DFT-HSE06 run on Al2O3 on As-terminated In0.5Ga0.5As(001), As atom (bonded to 1 Ga at 2.48 Å, 1 As at 2.48 Å and 1 In at 2.63 Å; 1.4 Å from the defect's centre; 1.0 Å into the In0.5Ga0.5As from the interface) at an As dangling bond (backed by one As, one Ga and one In) with added F (charge -2; at the interface) in a stack (remark: one small model of the interface; the alloy is an ordered stand-in; the passivant doesn't stay bonded at the defect; the defect has rebonded away from its first site) finished: IAO-derived net atomic charge q(As) in the ground state = -0.04 e
DFT-HSE06 run on α-Al2O3 in R-3c, interstitial Ag, charge 0, spin 1/2, about C3 symmetry, nucleus: O with 4 Al at 1.92 to 2.11 Å and 1 Ag at 2.27 Å, 4.03 Å from the atom with the most spin, mean of 3 alike (remark: this charge is never the stable one) finished: ¹⁷O isotropic hyperfine coupling constant = -4.75 MHz, ¹⁷O dipolar hyperfine coupling T (A∥ = a_iso + 2T) = -1.12 MHz, eQV_zz/h at the ¹⁷O nucleus = 1.96 MHz, quadrupolar asymmetry parameter ηQ = 0.53, Voronoi atomic spin population ρ = 0.005 electrons, p-orbital spin population in the atom's PAW sphere = 0.002 electrons
RPBE on r2SCAN geometries run on divanadium nitride in P-31m, trigonal, zinc impurity atoms dissolved, rich limits from the elemental reference phases or the onset of spontaneous vacancy formation, neglecting secondary compound phases (remark: the same calculation in r2SCAN missed its lab check; this route is in doubt) finished: activation energy for V-vacancy-mediated diffusion at equilibrium under V-rich conditions, referenced to the most stable site = 4.85 eV, activation energy for V-vacancy-mediated diffusion at equilibrium under N-rich conditions, referenced to the most stable site = 3.57 eV
PBEsol on HSE06 geometries run on wurtzite aluminum nitride, S_N–S_N, charge -1, spin 1/2, about Cs symmetry, nucleus: S with 4 Al at 2.21 to 2.25 Å, part of the defect, 2.25 Å from the atom with the most spin (remark: the isotropic part lacks core polarization) finished: ³³S Fermi contact hyperfine coupling = -0.01 MHz, uniaxial hyperfine constant (A∥ − a)/2 of sulfur-33 = 0.00 MHz
DFT (LDA) run on Y,H-codoped polar orthorhombic ZrO2 (Pca2₁) with Y on 6.25% of cation sites and H on 3.12% of anion sites, zero stress, single Zr30Y2O62H2 SQS, homogeneous polarization switching via Pbcm, O ions crossing the cation planes (remark: not checked against measurements) finished: polarization reversal barrier = 127.6 meV per formula unit, E_reversed − E_initial (dopants fixed in place) = -0.1 meV per formula unit, Psp (half the switching charge along c) = 65.5 μC/cm2
rev-vdW-DF2 run on bare CoSi2(111), ending in a Si-Co-Si trilayer, ordered monolayer of the carboxylic acid C13H26O2 (R-COOH → RCOO* + ½ H2, R = dodecyl) (remark: not checked against measurements; a small difference, which magnifies errors) finished: differential reaction energy per molecule from 3.28 to 4.10 molecules/nm² (negative = favorable) = -3.4 eV
HISS run on β-Ga2O3 in C2/m, Ti on Ga's site next to a vacancy of O, on the Ga site with 6 O neighbours at a mean 2.00 Å and the O site with 3 Ga neighbours at a mean 1.87 Å, net spin 1 μB at charge +2 and 0 μB at charge +1, in a metastable form at charge +2 (remark: one charge is never the lowest (negative U); the pair isn't bound at some charges; this method missed its lab check) finished: transition level ε(2+/+) measured from the VBM = 2.34 eV, transition level ε(2+/+) measured down from the CBM = 3.05 eV
DFT-r2SCAN run on cubic indium phosphide in F-43m, cubic, P_In–P_In, charge 0, C1 symmetry, local vibrational mode: the 4th highest of 15 found about its light atoms (remark: further local modes may be missing) finished: ν_harm = 370 cm-1
DFT-PBEsol run on CuPd in Pm-3m, cubic, under uniaxial tension along [111], all other stress components relaxed (remark: not checked against measurements; in r2SCAN an instability sets in before the peak) finished: nominal tensile strain at the stress maximum = 20 %
rev-vdW-DF2 run on solid Ti(C9H20N3)2Cl2 (C9H20N3 has SMILES CCN=C([N-]C(C)(C)C)N(C)C), hypothetical molecular crystal isostructural with the Zr analogue, space group P21/c, 4 f.u. per primitive cell, ordered approximation to a disordered crystal finished: mean Ti-Cl bond length = 2.344 angstrom, mean Ti-N bond length = 2.087 angstrom, shortest intermolecular d(C···C) = 3.21 angstrom, shortest intermolecular d(H···H) = 2.08 angstrom, shortest intermolecular C···H distance = 2.71 angstrom
PBEsol ΔSCF on r2SCAN+rVV10 geometries run on hydroxylated monoclinic HfO2(-111), with 2.3 terminal OH and 2.3 bridging OH per nm², W atom (in Cl4W; bonded to 4 Cl, and to 2 O of the surface) of the adsorbed product of the step O-H* + WCl5 → O-WCl4* + HCl, coverage 0.76 per nm² (remark: its lab check passed, but had no case like this; its calibration, in a metal, may not carry over; the product may have lower forms; about the mean of a spin-split line; less sure for a transition metal in a compound) finished: binding energy Eb of the tungsten 4f7/2 level with respect to the vacuum level of the surface without adsorbates (calibrated to one measured line) = 39.18 eV
HSE06 on r2SCAN geometries run on amorphous ternary oxide containing indium and gallium in a mole ratio of 1 to 2, Ga atom (bonded to 4 O at 1.83 to 1.94 Å), melt-quench model no. 5, without defects (remark: such values missed their lab check; a learned potential made the glass) finished: ⁷¹Ga C_Q = -21.7 MHz
DD-PBE0 on HSE06 geometries run on zinc-blende Si0.5Ge0.5, Pt_Si, an ordered alloy, charge +1, spin 1/2, about C3v symmetry, nucleus: Si with 4 Ge at 2.40 Å, 7.92 Å from the atom with the most spin, mean of 3 alike (remark: sensitive to the k-mesh) finished: Voronoi atomic spin population ρ = 0.009 electrons
r2SCAN+rVV10//rev-vdW-DF2 run on CH on NbSi2(10-12) with Si termination and an N precoverage of 2.0 per nm², slab area 1.53 × 10⁻¹⁴ cm² per cell (remark: the same calculation in rev-vdW-DF2 missed its lab check on clean surfaces; the surface itself rearranges; the search may have missed a lower arrangement of the layer) finished: E_form using CH4 gas and H2 gas as references = 0.77 eV, adsorption energy relative to that on the clean surface (positive = destabilized) = -0.02 eV
DFT-r2SCAN run on molybdenum in Im-3m, cubic, periodically ordered alloy containing 1 Nb_Mo per 16 Mo lattice sites, charge-neutral Mo15Nb cell with Pm-3m symmetry, uniaxial tensile loading along [100], all other stress components relaxed to zero finished: lateral strain ε_lat normal to the plane containing the load axis and [010] at 1% longitudinal tensile strain = -0.3 %, lateral strain ε_lat normal to the plane containing the load axis and [010] at 2.5% longitudinal tensile strain = -0.6 %, lateral strain ε_lat normal to the plane containing the load axis and [010] at 5% longitudinal tensile strain = -1.2 %, lateral strain ε_lat normal to the plane containing the load axis and [010] at 7.5% longitudinal tensile strain = -1.8 %, lateral strain ε_lat normal to the plane containing the load axis and [010] at 10% longitudinal tensile strain = -2.4 %, lateral strain ε_lat normal to the plane containing the load axis and [010] at 12.5% longitudinal tensile strain = -3.2 %
RPBE on r2SCAN geometries run on diniobium nitride in P-31m, trigonal, vacancy-mediated Hf diffusion, replacing niobium, with a niobium-site vacancy as its partner (remark: not checked against measurements; activation energies built on it missed their lab check) finished: Em in the (001) plane = 3.00 eV, upper limit on the migration energy for diffusion in all three dimensions = 3.58 eV, highest saddle-point energy for solute jumps, relative to the most stable solute–vacancy pair = 2.84 eV